First-principles data

- Ga₂HgSiAs₄ (space group I4̄), (103) face: r2SCAN γ_surf 0.6 J/m²
- GaCoO₃ (space group C2/m), (101̄) face, treated as non-magnetic: r2SCAN γ_surf 1.8 J/m²